## Rh2O3 in R-3c
HSE06@PBE results
calculated band gap: 1.95 eV
measured: band gap = 1.4 eV (I)